Calculated properties

lanthanum aluminate (R-3c), diffusion of interstitial Pd, rhombohedral, net charge 0 by DFT (r2SCAN) -> E_m (3D) 0.78 eV
tin dioxide (P4_2/mnm), vacancy-assisted diffusion of substitutional C on O sites, rutile, net charge 0, unpaired electrons: 2 by hybrid DFT (HSE06) (remark: At the lowest form or the saddle a carrier is only weakly bound, and spreads over much of the supercell) -> migration energy along [0 0 1] 2.41 eV, energy of the highest saddle point for an impurity jump 2.06 eV
titanium dioxide (I4_1/amd), diffusion of interstitial Ca, anatase, doubly positive by DFT (r2SCAN) -> E_m (3D) 0.75 eV
BaPdAs (P-6m2), Ba vacancy hopping, path: the easiest by r2SCAN+rVV10 on a learned potential's paths -> migration energy barrier 1.48 eV
BaCuGa2 (Cmcm), Ba migration by the vacancy mechanism, path: the easiest by r2SCAN on a learned potential's paths -> migration energy barrier 0.24 eV
H-type La2Si2O7 (P-1), La migration by the vacancy mechanism, charge: 3, path: the easiest by HSE06 on a learned potential's paths -> migration energy barrier 2.76 eV
C (Fd-3m), Ge migration by the interstitial mechanism, diamond-cubic, charge +2 by hybrid DFT (HSE06) -> E_m (3D) 5.05 eV
gallium nitride, diffusion of interstitial F, singly negative by DFT (r2SCAN) -> migration energy along [0 0 1] 2.03 eV, E_m (3D, upper bound) 2.16 eV